Compound, Space group, Theory, Remark, Result, experiment
Zn4BeS5, I-4, HSE06, -, calculated least direct gap 3.88 eV, -
Fe(SCN)2, C2/m, HSE06, -, calculated least direct gap 2.97 eV, -
Ag2HgSe2, C2/m, r2SCAN, -, calculated least direct gap 1.47 eV, -
GaAl3As4, P-43m, HSE06, -, calculated least direct gap 2.07 eV; calculated band gap with spin-orbit coupling 1.80 eV, "Ga0.25Al0.75As (alloy, F-43m): smallest direct gap 2.42 eV (300 K, Schottky barrier photoresponse), band gap 2.0 eV (300 K, indirect, Schottky barrier photoresponse)"
HfSi6Te8, R-3, r2SCAN+rVV10, -, calculated least direct gap 0.76 eV, -
Li5AlCl8, Cmmm, HSE06, -, calculated least direct gap 6.88 eV, -
Bi2Zr4O11, C2/c, HSE06, -, calculated least direct gap 4.57 eV, -
La4O4SeS2, Amm2, HSE06, -, calculated least direct gap 3.17 eV, -
CuCdAlTe3, Cm, HSE06, -, calculated least direct gap 1.51 eV; calculated band gap with spin-orbit coupling 1.35 eV, -
AuSeO3, P-1, HSE06, -, calculated least direct gap 2.44 eV; calculated band gap with spin-orbit coupling 2.17 eV, -
Zn2SeS, R3m, HSE06, -, calculated least direct gap 2.54 eV; calculated band gap with spin-orbit coupling 2.41 eV; density 4.66 g/cm³; energy above competing phases 13 meV/atom, -
Al3SiCN3, P3m1, HSE06, -, calculated least direct gap 5.03 eV, -
In4AsP3, Amm2, HSE06, -, calculated least direct gap 1.10 eV, -
CuAlP2S6, P2_1/c, HSE06, -, calculated least direct gap 3.48 eV, -
Er2Te4O11, C2/c, HSE06, 4f levels left out, calculated least direct gap 4.71 eV; calculated band gap with spin-orbit coupling 4.59 eV, -
matlockite-type CaClF, -, HSE06, -, calculated least direct gap 7.29 eV, -
10H-SiC, P3m1, HSE06, -, calculated least direct gap 4.12 eV; density 3.24 g/cm³; energy above competing phases -276 meV/atom, "SiC (cubic, F-43m): smallest direct gap 6.0 eV (300 K); SiC (phase not stated): density 3.2 g/cm³ (fibre)"
RbCuPdS5, P2_1/m, HSE06, -, calculated least direct gap 2.05 eV, -
walstromite (BaCa2Si3O9), -, HSE06, -, calculated least direct gap 6.51 eV; calculated band gap with spin-orbit coupling 6.51 eV, -
Mg3In2Se6, R3, HSE06, -, calculated least direct gap 2.00 eV; calculated band gap with spin-orbit coupling 1.95 eV, -
In3AsTe3, Cm, HSEsol, -, calculated least direct gap 0.43 eV; density 5.80 g/cm³; energy above competing phases 9 meV/atom, -
BaCaTe2, R-3m, HSE06, -, calculated least direct gap 2.94 eV; calculated band gap with spin-orbit coupling 1.88 eV, -
KAg2PS4, I-42m, HSE06, -, calculated least direct gap 2.81 eV, -
H-LaBO3, P21/m, HSE06, -, calculated least direct gap 6.56 eV; density 5.11 g/cm³; energy above competing phases 10 meV/atom, "density 5.06 g/cm³ (high-temperature monoclinic, directly measured density)"
wurtzite AlN, -, r2SCAN, -, calculated least direct gap 4.88 eV, "band gap 6.2 eV (2H, 300 K)"
rhombohedral Sb2Te3, -, HSE06, -, calculated least direct gap 0.43 eV, -
Ba5Ir4VO18, P1, HSE06, -, calculated least direct gap 1.51 eV, -
CrGeS3, R-3, HSE06, -, calculated least direct gap 2.51 eV, -
La3AcO4Cl4, Pmm2, HSE06, -, calculated least direct gap 5.68 eV, -
Sr4ZrRu3O12, C2/m, HSE06, -, calculated least direct gap 1.52 eV, -
BaAg2Hg2O4, P4/nbm, HSE06, -, calculated least direct gap 2.46 eV; calculated band gap with spin-orbit coupling 1.96 eV, -
CaGe4O9, P321, HSE06, -, calculated least direct gap 5.19 eV; density 4.57 g/cm³; energy above competing phases 49 meV/atom, CaGe4O9 (hexagonal): density 4.61 g/cm³